Calculations on an In atom (bonded to 5 O; to 6 O without the defect; 2.42 Å from the defect) at an O vacancy holding two H (charge 0; as two H on metals; the missing O was bonded to 3 In and 1 Zn; nearest metals In at 2.1 Å, In at 2.3 Å, Zn at 2.3 Å, In at 2.4 Å and Zn at 2.9 Å) in a-InGaZnO4 with HSE06 on r2SCAN geometries (remark: such values missed their lab check, which had only other elements; a learned potential made the glass; includes a lasting rearrangement of the glass) yield a quadrupole coupling constant C_Q of ¹¹⁵In of -175 MHz.